DFT results

| compound | symmetry | theory | result |
|---|---|---|---|
| Ca$_{2}$LaS$_{3}$ | Immm, no. 71 | r2SCAN | unscreened plasma energy of free electrons 3.63 eV; least unscreened plasma energy over polarisations 3.36 eV; lowest plasmon 1.57 eV; width of clear window above plasmon 0.17 eV; sunlight absorbed by an opaque piece 64 %; daylight through a 10 nm film 87 % |
| Cu$_{2}$CdMnS$_{4}$ | I-42m, no. 121 | r2SCAN | unscreened plasma energy of free electrons 2.19 eV; least unscreened plasma energy over polarisations 2.05 eV; lowest plasmon 1.61 eV; width of clear window above plasmon 0.73 eV; sunlight absorbed by an opaque piece 62 %; daylight through a 10 nm film 86 % |
| Zr$_{5}$TaC$_{6}$ | C2/m, no. 12 | r2SCAN | unscreened plasma energy of free electrons 4.46 eV; least unscreened plasma energy over polarisations 4.36 eV; lowest plasmon 16.48 eV; sunlight absorbed by an opaque piece 55 %; daylight through a 10 nm film 33 %; width of hyperbolic range 0.00 eV |
| SrPt$_{3}$Bi$_{3}$ | P6$_{3}$/m, no. 176 | r2SCAN+rVV10 | unscreened plasma energy of free electrons 3.04 eV; least unscreened plasma energy over polarisations 2.20 eV; lowest plasmon 11.55 eV; sunlight absorbed by an opaque piece 47 %; daylight through a 10 nm film 29 %; width of hyperbolic range 0.00 eV |
| Sr$_{3}$Ag$_{2}$Sn$_{3}$ | Cmcm, no. 63 | r2SCAN | unscreened plasma energy of free electrons 2.81 eV; least unscreened plasma energy over polarisations 2.16 eV; lowest plasmon 11.64 eV; sunlight absorbed by an opaque piece 52 %; daylight through a 10 nm film 26 %; width of hyperbolic range 0.00 eV |
| Sr$_{2}$RhAg | P2$_{1}$/m, no. 11 | r2SCAN | unscreened plasma energy of free electrons 2.13 eV; least unscreened plasma energy over polarisations 1.75 eV; lowest plasmon 5.72 eV; plasmonic quality −ε1/ε2 at 633 nm 0.08; sunlight absorbed by an opaque piece 47 %; daylight through a 10 nm film 33 % |
| Pd$_{5}$Cu$_{2}$Ag$_{2}$ | P-1, no. 2 | r2SCAN | unscreened plasma energy of free electrons 4.52 eV; least unscreened plasma energy over polarisations 3.87 eV; plasmonic quality −ε1/ε2 at 633 nm 0.48; sunlight absorbed by an opaque piece 34 %; daylight through a 10 nm film 27 %; width of hyperbolic range 0.00 eV |
| Zr$_{3}$Ag$_{5}$ | P4/mmm, no. 123 | r2SCAN | unscreened plasma energy of free electrons 3.66 eV; least unscreened plasma energy over polarisations 3.33 eV; lowest plasmon 9.36 eV; plasmonic quality −ε1/ε2 at 633 nm 0.67; sunlight absorbed by an opaque piece 32 %; daylight through a 10 nm film 23 % |